DFT results

Task: estimate the r2SCAN-D4/SMD//B3LYP-D4 result for the aqueous cleavage of the Si-N bond of Si(NHSiH3)2(NH2)-NH2 (a cluster model of silicon nitride) by H2PO4⁻ (3 further explicit waters, etchant at 1 mol/L, associative path) (remark: this method missed its lab check).
Answer: G_rel of the reactant complex (RC) at 25 °C, with the infinitely separated reactants set to zero 12.9 kJ mol⁻¹, activation free energy from the separated reactants to the first transition state (Si–O bond formation) at 25 °C 31.0 kJ mol⁻¹, G(first intermediate, adduct) − G(separated reactants) at 25 °C -28.5 kJ mol⁻¹, free energy of intermediate 2 (an adduct) with respect to the isolated reactants at 25 °C -25.8 kJ mol⁻¹, ΔG of TS2 vs. separated reactants (H transfer, 25 °C) -25.2 kJ mol⁻¹ and relative Gibbs energy of intermediate 3 (adduct, 25 °C, separated reactants = 0) -31.9 kJ mol⁻¹

Task: estimate the ωB97M-V/SMD//B3LYP-D4 result for the breaking of the Ga-O bond by HCl(aq) in gallium silicate modeled as the cluster Ga(OH)₂(H₂O)-OSi(OH)₃ (explicit solvation by 3 extra waters, 1 molar etchant in preassociated form, bond from metal to entering group formed first) (remark: this method missed its lab check; includes the metal's uptake of water; the metal may hold too few waters; forms with a further bridge, which can be much lower, were left out).
Answer: G_rel of the reactant complex (RC) at 25 °C, with the infinitely separated reactants set to zero -38.7 kJ mol⁻¹

Task: estimate the LC-ωPBE-D3(BJ)/SMD//B3LYP-D4 result for the aqueous cleavage of the Si-O bond of SiF3-OTi(OH)3 (a cluster model of a silicate of Ti) by F⁻ (3 further explicit waters, etchant at 1 mol/L, associative path) (remark: this method missed its lab check; includes the metal's uptake of water; the metal may hold too few waters; forms with a further bridge, which can be much lower, were left out).
Answer: G_rel of the reactant complex (RC) at 25 °C, with the infinitely separated reactants set to zero 9.7 kJ mol⁻¹, activation free energy from the separated reactants to the first transition state (Si–F bond formation) at 25 °C 25.9 kJ mol⁻¹, G(first intermediate, adduct) − G(separated reactants) at 25 °C -15.6 kJ mol⁻¹, Gibbs energy of the Si–O bond-forming transition state (TS2) at 25 °C measured from the reactants at infinite separation 13.5 kJ mol⁻¹, free energy of intermediate 2 (an adduct) with respect to the isolated reactants at 25 °C -13.2 kJ mol⁻¹ and ΔG‡ for H transfer via TS3 measured from the separated reactants at 25 °C -7.2 kJ mol⁻¹

Task: estimate the ωB97M-V/SMD//B3LYP-D4 result for the aqueous reaction of HF with Si(NH₂)₃–NH₂ (a molecular model of silicon nitride) to cleave the Si–N linkage (4 added explicit waters, c(etchant) = 1 mol/L, along the associative path) (remark: this method missed its lab check).
Answer: G_rel of the reactant complex (RC) at 25 °C, with the infinitely separated reactants set to zero -2.4 kJ mol⁻¹, activation free energy from the separated reactants to the first transition state (Si–F bond formation) at 25 °C 12.0 kJ mol⁻¹, ΔG(INT) vs. separated reactants (adduct, 25 °C) -46.4 kJ mol⁻¹, G_rel(TS2) at 25 °C (Si–N bond rupture, isolated reactants = 0) -28.5 kJ mol⁻¹ and Gibbs free energy of the product complex relative to the separated reactants at 25 °C -96.6 kJ mol⁻¹

Q: What does LC-ωPBE-D3(BJ)/SMD//B3LYP-D4 give for the aqueous reaction of H₃PO₄ with Si(NH₂)₂(OH)–NHSiH₃ (a molecular model of silicon nitride) to cleave the Si–N linkage (no further explicit waters, etchant at 1 mol/L, associative path) (remark: this method missed its lab check)?
A: The G_rel of the reactant complex (RC) at 25 °C, with the infinitely separated reactants set to zero is -31.6 kJ mol⁻¹, the G(TS1) − G(separated reactants) for Si–O bond formation with H transfer at 25 °C is -11.2 kJ mol⁻¹, the G(first intermediate, adduct) − G(separated reactants) at 25 °C is -84.7 kJ mol⁻¹, the free energy of intermediate 2 (an adduct) with respect to the isolated reactants at 25 °C is -51.4 kJ mol⁻¹, the ΔG‡ for H transfer via TS3 measured from the separated reactants at 25 °C is -46.7 kJ mol⁻¹ and the relative Gibbs energy of intermediate 3 (adduct, 25 °C, separated reactants = 0) is -65.2 kJ mol⁻¹.

Q: What does PBE0-D3(BJ)/SMD//B3LYP-D4 give for water-induced Si–H scission in the Si model cluster SiH(SiH₃)F-H under aqueous conditions (pure water, 3 explicit water molecules added, via the associative pathway) (remark: this method missed its lab check)?
A: The G_rel of the reactant complex (RC) at 25 °C, with the infinitely separated reactants set to zero is 18.5 kJ mol⁻¹, the ΔG(INT) vs. separated reactants (adduct, 25 °C) is 58.7 kJ mol⁻¹, the Gibbs free energy of TS2 (Si–H bond cleavage with H transfer) relative to the separated reactants at 25 °C is 60.6 kJ mol⁻¹ and the Gibbs free energy of the product complex relative to the separated reactants at 25 °C is -63.3 kJ mol⁻¹.

Q: What does ωB97M-V/C-PCM//B3LYP-D4 give for the H₃PO₄-promoted aqueous-phase hydrolysis of the Ge-Si linkage in the GeH(SiH₃)₂-SiH₃ cluster representing SiGe (with 3 extra water molecules treated explicitly, 1 mol L⁻¹ etchant, direct pathway involving no adduct) (remark: this method missed its lab check)?
A: The G_rel of the reactant complex (RC) at 25 °C, with the infinitely separated reactants set to zero is 43.6 kJ mol⁻¹ and the Gibbs free energy of the product complex relative to the separated reactants at 25 °C is 48.2 kJ mol⁻¹.

Task: estimate the ωB97M-V/SMD//B3LYP-D4 result for the aqueous cleavage of the Mo-N bond of MoO2(OH)-NHMoO2OH (a cluster model of the oxidised surface of a nitride of Mo) by HF (3 further explicit waters, etchant at 1 mol/L, a path on which the metal first binds the new group) (remark: this method missed its lab check; includes the metal's uptake of water; the metal may hold too few waters; forms with a further bridge, which can be much lower, were left out).
Answer: G_rel of the reactant complex (RC) at 25 °C, with the infinitely separated reactants set to zero -3.7 kJ mol⁻¹, G(TS1) − G(separated reactants) for Mo–F bond formation with H transfer at 25 °C 1.9 kJ mol⁻¹, Gibbs free energy of the intermediate (bond intact, new non-water ligand on the metal) relative to the separated reactants at 25 °C -40.2 kJ mol⁻¹, G_rel(TS2) at 25 °C (Mo–N bond rupture, isolated reactants = 0) -19.5 kJ mol⁻¹ and Gibbs free energy of the product complex relative to the separated reactants at 25 °C -90.7 kJ mol⁻¹

Task: estimate the ωB97M-V/SMD//B3LYP-D4 result for hydrolysis of the Si–N bond in the silicon nitride cluster model Si(NH₂)₃-NH₂ by water in aqueous solution (pure water, 2 explicit water molecules added, via the associative pathway) (remark: this method missed its lab check).
Answer: G_rel of the reactant complex (RC) at 25 °C, with the infinitely separated reactants set to zero 16.4 kJ mol⁻¹, activation free energy from the separated reactants to the first transition state (Si–O bond formation) at 25 °C 79.9 kJ mol⁻¹, ΔG(INT) vs. separated reactants (adduct, 25 °C) -3.0 kJ mol⁻¹, G_rel(TS2) at 25 °C (Si–N bond rupture, isolated reactants = 0) -1.0 kJ mol⁻¹ and Gibbs free energy of the product complex relative to the separated reactants at 25 °C -45.3 kJ mol⁻¹

Q: What does LC-ωPBE-D3(BJ)/SMD//B3LYP-D4 give for aqueous Si-O scission with H₃PO₄ as the etching species (Si(OH)F₂-OSiH₃ cluster for SiO₂) (microsolvated with 1 extra H2O, 1 mol·L⁻¹ etchant, associative (via adduct)) (remark: this method missed its lab check)?
A: The G_rel of the reactant complex (RC) at 25 °C, with the infinitely separated reactants set to zero is 18.8 kJ mol⁻¹, the G(first intermediate, adduct) − G(separated reactants) at 25 °C is 25.4 kJ mol⁻¹, the free energy of intermediate 2 (an adduct) with respect to the isolated reactants at 25 °C is 50.5 kJ mol⁻¹, the Gibbs free energy change from the isolated reactants to transition state 3 (silicon–oxygen bond scission) at 25 °C is 54.4 kJ mol⁻¹ and the Gibbs free energy of the product complex relative to the separated reactants at 25 °C is 34.3 kJ mol⁻¹.

Q: What does LC-ωPBE-D3(BJ)/SMD//B3LYP-D4 give for the aqueous In(OH)₂(H₂O)-PH₂ + OH⁻ reaction (In–P cleavage, InP cluster model) (etchant 1 mol dm⁻³, 1 additional explicit solvent water, hydrolytic cleavage) (remark: this method missed its lab check; includes the metal's uptake of water; the metal may hold too few waters; with so few waters the separated reactants lie too high, so the etchant seems too reactive)?
A: The G_rel of the reactant complex (RC) at 25 °C, with the infinitely separated reactants set to zero is -50.1 kJ mol⁻¹, the relative Gibbs free energy of TS1 vs. separated reactants (In–P cleavage, 25 °C) is 58.5 kJ mol⁻¹, the ΔG(INT) relative to reactants at infinite separation, bond broken, no new group other than water on the metal, 25 °C is 45.0 kJ mol⁻¹, the ΔG of TS2 vs. separated reactants (H transfer, 25 °C) is 45.9 kJ mol⁻¹ and the Gibbs free energy of the product complex relative to the separated reactants at 25 °C is -27.9 kJ mol⁻¹.

Task: estimate the LC-ωPBE-D3(BJ)/SMD//B3LYP-D4 result for the HF₂⁻/NH₄⁺ etching of the Si-H bond of the Si(GeH₃)₃-H cluster (model for SiGe) in water (associative reaction path, 1 M etchant as a preformed complex, 3 added explicit waters) (remark: this method missed its lab check).
Answer: G_rel of the reactant complex (RC) at 25 °C, with the infinitely separated reactants set to zero 21.5 kJ mol⁻¹, ΔG(INT) vs. separated reactants (adduct, 25 °C) 74.4 kJ mol⁻¹, Gibbs free energy of TS2 (Si–H bond cleavage with H transfer) relative to the separated reactants at 25 °C 91.7 kJ mol⁻¹ and Gibbs free energy of the product complex relative to the separated reactants at 25 °C -21.6 kJ mol⁻¹

Q: What does PBE0-D3(BJ)/SMD//B3LYP-D4 give for the aqueous cleavage of the Si-O bond of Si(OSiH3)(CH3)2-OSiH3 (a cluster model of a low-k organosilicate) by water (helped by NH3) (3 further explicit waters, etchant at 1 mol/L, associative path) (remark: this method missed its lab check)?
A: The G_rel of the reactant complex (RC) at 25 °C, with the infinitely separated reactants set to zero is 29.7 kJ mol⁻¹, the G(TS1) − G(separated reactants) for Si–O bond formation with H transfer at 25 °C is 78.6 kJ mol⁻¹, the ΔG(INT) vs. separated reactants (adduct, 25 °C) is 76.5 kJ mol⁻¹, the G_rel(TS2) at 25 °C (Si–O bond rupture, isolated reactants = 0) is 86.8 kJ mol⁻¹ and the Gibbs free energy of the product complex relative to the separated reactants at 25 °C is 24.9 kJ mol⁻¹.

Q: What does r2SCAN-D4/SMD//B3LYP-D4 give for the aqueous cleavage of the Si-Si bond of SiH2-SiH2 in the ring SiH2(SiH2)4 (a cluster model of amorphous silicon) by HF (with 3 extra water molecules treated explicitly, 1 mol L⁻¹ etchant, direct pathway involving no adduct) (remark: this method missed its lab check)?
A: The G_rel of the reactant complex (RC) at 25 °C, with the infinitely separated reactants set to zero is 27.8 kJ mol⁻¹, the ΔG‡ relative to separated reactants (Si-F forming, Si-Si breaking, 4 H transfers, 25 °C) is 102.7 kJ mol⁻¹ and the Gibbs free energy of the product complex relative to the separated reactants at 25 °C is -41.5 kJ mol⁻¹.

Task: estimate the PBE0-D3(BJ)/SMD//B3LYP-D4 result for the cleavage of the Ge–Ge bond in the Ge cluster model GeH₂(GeH₃)-GeH₃ by aqueous OH⁻ (with 6 extra water molecules treated explicitly, 1 mol L⁻¹ etchant, direct pathway involving no adduct) (remark: this method missed its lab check).
Answer: G_rel of the reactant complex (RC) at 25 °C, with the infinitely separated reactants set to zero 24.6 kJ mol⁻¹, free energy at 25 °C of the bond-cleaved intermediate with a new group on the centre, relative to the isolated reactants 82.5 kJ mol⁻¹, ΔG of TS2 vs. separated reactants (H transfer, 25 °C) 103.8 kJ mol⁻¹ and Gibbs free energy of the product complex relative to the separated reactants at 25 °C 45.5 kJ mol⁻¹

Q: What does ωB97M-V/SMD//B3LYP-D4 give for Si–N bond cleavage in the silicon nitride cluster model Si(NHSiH₃)₂(NH₂)-NHSiH₃ by F⁻ with NH₄⁺ in aqueous solution (associative reaction path, 1 M etchant as a preformed complex, 3 added explicit waters) (remark: this method missed its lab check)?
A: The G_rel of the reactant complex (RC) at 25 °C, with the infinitely separated reactants set to zero is 28.6 kJ mol⁻¹, the activation free energy from the separated reactants to the first transition state (Si–F bond formation) at 25 °C is 47.2 kJ mol⁻¹, the G(first intermediate, adduct) − G(separated reactants) at 25 °C is -12.1 kJ mol⁻¹, the free energy of intermediate 2 (an adduct) with respect to the isolated reactants at 25 °C is 35.2 kJ mol⁻¹, the ΔG‡ for H transfer via TS3 measured from the separated reactants at 25 °C is 45.5 kJ mol⁻¹ and the relative Gibbs energy of intermediate 3 (adduct, 25 °C, separated reactants = 0) is 19.0 kJ mol⁻¹.

Task: estimate the ωB97M-V/SMD//B3LYP-D4 result for Si–Si bond cleavage in the silicon cluster model Si(OH)₃-Si(OH)₃ by OH⁻ in aqueous solution (3 added explicit waters, c(etchant) = 1 mol/L, along the associative path) (remark: this method missed its lab check).
Answer: G_rel of the reactant complex (RC) at 25 °C, with the infinitely separated reactants set to zero -19.6 kJ mol⁻¹, activation free energy from the separated reactants to the first transition state (Si–O bond formation) at 25 °C 18.0 kJ mol⁻¹, G(first intermediate, adduct) − G(separated reactants) at 25 °C 1.1 kJ mol⁻¹, Gibbs free energy of TS2 (Si–Si bond cleavage) relative to the separated reactants at 25 °C 27.5 kJ mol⁻¹, Gibbs free energy of the second intermediate (bond cleaved, new group on the central atom) relative to the separated reactants at 25 °C -14.6 kJ mol⁻¹ and relative free energy of TS3 (2 H transfers, 25 °C, isolated reactants = 0) -2.3 kJ mol⁻¹

Q: What does ωB97M-V/SMD//B3LYP-D4 give for rupture of the Si-C bond between SiF₃ and CH=CH₂ by OH⁻ in water (a cluster model of low-k, pristine or post-plasma) (3 added explicit waters, c(etchant) = 1 mol/L, along the associative path) (remark: this method missed its lab check)?
A: The G_rel of the reactant complex (RC) at 25 °C, with the infinitely separated reactants set to zero is 33.7 kJ mol⁻¹, the G(first intermediate, adduct) − G(separated reactants) at 25 °C is -61.7 kJ mol⁻¹, the Gibbs energy of the Si–O bond-forming transition state (TS2) at 25 °C measured from the reactants at infinite separation is -21.0 kJ mol⁻¹, the free energy of intermediate 2 (an adduct) with respect to the isolated reactants at 25 °C is -22.2 kJ mol⁻¹, the Gibbs free energy of TS3 relative to separated reactants, Si-C cleavage with H transfer, at 25 °C is 68.3 kJ mol⁻¹ and the Gibbs free energy of the product complex relative to the separated reactants at 25 °C is -154.9 kJ mol⁻¹.

Q: What does ωB97M-V/SMD//B3LYP-D4 give for the aqueous-phase oxidation of SiHF-Si at its Si-Si bond (edge site, H-passivated Si10 cluster, (100) model) by H₂O₂ with F⁻ (stepwise oxidation mechanism, with 3 additional explicit waters, etchant as a preformed complex at 1 M) (remark: this method missed its lab check)?
A: The G_rel of the reactant complex (RC) at 25 °C, with the infinitely separated reactants set to zero is 13.3 kJ mol⁻¹, the G(first intermediate, adduct) − G(separated reactants) at 25 °C is 15.0 kJ mol⁻¹, the Gibbs free energy of TS2 (2 H transfers) relative to the separated reactants at 25 °C is 27.5 kJ mol⁻¹, the free energy of intermediate 2 (an adduct) with respect to the isolated reactants at 25 °C is 14.0 kJ mol⁻¹, the Gibbs energy of the third transition state relative to the separated reactants (2 Si-O bonds form, Si-Si breaks and O-O breaks, 25 °C) is 64.1 kJ/mol and the Gibbs free energy of the product complex relative to the separated reactants at 25 °C is -510.5 kJ mol⁻¹.

Task: estimate the r2SCAN-D4/SMD//B3LYP-D4 result for the oxidation of the Si–Ge bond in SiGe (modeled by the cluster Si(GeH₃)₃-GeH₃) by H₂O₂ combined with NH₃ in aqueous solution (stepwise oxidation mechanism, with 3 additional explicit waters, etchant as a preformed complex at 1 M) (remark: this method missed its lab check).
Answer: G_rel of the reactant complex (RC) at 25 °C, with the infinitely separated reactants set to zero 28.9 kJ mol⁻¹, activation free energy from the separated reactants to the first transition state (Si–O bond formation) at 25 °C 62.0 kJ mol⁻¹, ΔG(INT) vs. separated reactants (adduct, 25 °C) 54.1 kJ mol⁻¹, G_rel of TS2 (Ge–O formation, Si–Ge and O–O scission, 25 °C, zero at isolated reactants) 60.3 kJ mol⁻¹ and Gibbs free energy of the product complex relative to the separated reactants at 25 °C -371.5 kJ mol⁻¹